free pair of neutral bromine and technetium atoms, state: lowest found, energy reference: free atoms
functional: scalar-relativistic r²SCAN
remark: not checked against measurements; r2SCAN's free Tc atom has a configuration that isn't the lowest in CCSD(T)
interatomic potential energy U(r) at r = 1 Å: 180.7 eV
interatomic potential energy U(r) at r = 1.1 Å: 115.2 eV
interatomic potential energy U(r) at r = 1.2 Å: 73.26 eV
interatomic potential energy U(r) at r = 1.3 Å: 46.50 eV
interatomic potential energy U(r) at r = 1.4 Å: 29.45 eV
interatomic potential energy U(r) at r = 1.5 Å: 18.08 eV

gaseous SiHEt, name: ethylhydridosilicon
functional: ωB97M-V//ωB97X-D3(BJ)
contribution of silicon 3p atomic orbitals to the molecular orbital holding the excess electron in the relaxed anion: 95 %
root-mean-square (RMS) radius of the orbital occupied by the extra electron in the geometry-optimized anion: 2.1 angstrom

a-In–Ga–Zn–O with cation ratio In:Ga:Zn = 2:1:2, Zn atom (neighbours O at 1.95, 1.98, 2.04 and 2.09 Å; nearest metal Zn at 2.92 Å; 3.44 Å from the defect) at an O vacancy holding one H (charge 0; as H on metal; the missing O was bonded to 1 In, 1 Ga and 1 Zn; nearest metals Ga at 1.8 Å, Zn at 1.9 Å, In at 2.7 Å, Zn at 3.0 Å and Zn at 3.3 Å)
functional: DFT-r2SCAN
remark: a learned potential made the glass; it may ionize in a larger cell; this form is never the stable one in HSE06
atomic s spin population ρ$_s$ in the PAW sphere: 0.006 electrons
n$_p$↑ − n$_p$↓ within the atomic PAW sphere: 0.003 electrons
local d spin magnetization in the PAW sphere: 0.003 electrons

elementary step Co(CH$_2$CHCH$_2$)(CO)* → Co(CO)* + CH$_2$CHCH$_2$* on CoAl(110) with mixed Al/Co termination
functional: RPBE//rev-vdW-DF2
remark: this method puts whole depositions too far uphill
reaction energy for separately adsorbed reactants and products: -0.22 eV

α-cristobalite SiO2(101) with 4.9 F per nm², etch step F2(g) → 2 F (near the surface, with no covalent bond to it), with none of the surface's bonds parted, where F isn't free, but shares its unpaired electron with O, 2.0 Å away (the first reaction of F2 near the Si-O back bond of (*O)SiF3; once the site has reacted with 2 HF), 1.63 nm² cell
functional: transition-state theory on RPBE//r²SCAN+rVV10
remark: r2SCAN+rVV10 missed its lab check on barriers; a spin crossing wasn't calculated; another bond may react more easily; its electronic state is in doubt
common logarithm of the reaction frequency per free site in s⁻¹ at 25 °C, gas supplied at 1 Torr: -21.9
common logarithm of the reaction frequency per free site in s⁻¹ at 250 °C, gas supplied at 1 Torr: -11.2
common logarithm of the reaction frequency per free site in s⁻¹ at 600 °C, gas supplied at 1 Torr: -5.3

vacancy-compensated ZrO$_2$:Y (space group Pca21, 6.25 at.% Y on a cation basis, 1.56% of O sites empty, dopants filling neighboring cation planes ⊥ c in turn), variable-cell relaxation to zero stress, Zr$_{30}$Y$_2$O$_{63}$ supercell
functional: DFT-r2SCAN
remark: not checked against measurements
K$_{VRH}$: 204 GPa
shear modulus (Voigt–Reuss–Hill average): 94 GPa

post-reactive complex for TaI$_5$ + AlH$_3$ → TaHI$_4$ + AlH$_2$I (ligand exchange, gas phase), S = 0
functional: ωB97M-V//ωB97X-D3(BJ)
remark: not checked against measurements
relative enthalpy at 298 K (vs. separated reactants): -180.1 kJ/mol

shorted BaTiO$_3$-based FeCAP (P4mm phase, (001) orientation) with Pt(001) electrodes, 17 cation planes with BaO outermost, ε$_{biaxial}$ = -2%, Pt in the fcc structure strained to the film's in-plane cell, sharp-interface monodomain model
functional: HSE06 band edges on the r²SCAN+rVV10 line-up
remark: this method missed its lab check
Schottky barrier for electrons Φ$_{Bn}$ (P away from the contact): 0.83 eV
electron injection barrier at the electrode to which the polarization points: 1.30 eV
E$_F$ − E$_V$ at the interface that the polarisation points away from: 2.58 eV
hole Schottky barrier height with polarization pointing toward the interface: 2.11 eV